When a (100) film of InAlO3 (about 10 Å thick (on the ordered crystal's own axes), with S for the outermost O) is calculated with LDA, the IP is 6.73 eV.
When Cl substituting for S (site 3 of 3) in WMoS3Se [Pmc21] (1 in 12) is calculated with r2SCAN+D3(BJ), the computed largest eigenvalue gap in the neighborhood of the Fermi level is 0.674 eV and the computed HOMO-LUMO energy gap ΔEHL is 0.000 eV.
When Al6Ga2N7P [P3m1, No. 156] is calculated with LAK, the electronic DOS in a window of about ±0.4 eV centered on the Fermi energy is 0.050 states/eV per atom.
When the (11-20) surface of Pb3CdS2Se2 [R-3m] (8.3 Å film) is calculated with SCAN+rVV10, the CBM depth below vacuum is 3.43 eV.